With r2SCAN, we obtain for YMg5Pt in Cmcm a C_abs/V of a small sphere in water (400–700 nm) of 17 μm²/μm³ and a C_abs/V of a small sphere in water (700–1350 nm) of 3.1 μm²/μm³.

With r2SCAN, we obtain for Cu2Zn in I41/amd a C_abs/V of a small sphere in water (400–700 nm) of 27 μm²/μm³ and a C_abs/V of a small sphere in water (700–1350 nm) of 0.70 μm²/μm³.

Calculations on ScHfN2 in R-3m, no. 166 with r2SCAN yield a C_abs/V of a small sphere in water (400–700 nm) of 46 μm²/μm³ and a C_abs/V of a small sphere in water (700–1350 nm) of 2.1 μm²/μm³.

Calculations on ScMgPd in I4mm, no. 107 with r2SCAN yield a C_abs/V of a small sphere in water (400–700 nm) of 23 μm²/μm³ and a C_abs/V of a small sphere in water (700–1350 nm) of 5.9 μm²/μm³.

With r2SCAN, we obtain for V2W2Mo5 in P-1, no. 2 a C_abs/V of a small sphere in water (400–700 nm) of 10 μm²/μm³ and a C_abs/V of a small sphere in water (700–1350 nm) of 3.8 μm²/μm³.

Calculations on La4SnBi2Se in P2/m, no. 10 with r2SCAN+rVV10 yield a C_abs/V of a small sphere in water (400–700 nm) of 12 μm²/μm³ and a C_abs/V of a small sphere in water (700–1350 nm) of 6.7 μm²/μm³.

With r2SCAN, we obtain for LaNi2GaSb in P4/nmm, no. 129 a C_abs/V of a small sphere in water (400–700 nm) of 20 μm²/μm³ and a C_abs/V of a small sphere in water (700–1350 nm) of 7.8 μm²/μm³.

With r2SCAN, we obtain for CaNiIn4 in Pmma, no. 51 a C_abs/V of a small sphere in water (400–700 nm) of 12 μm²/μm³ and a C_abs/V of a small sphere in water (700–1350 nm) of 2.9 μm²/μm³.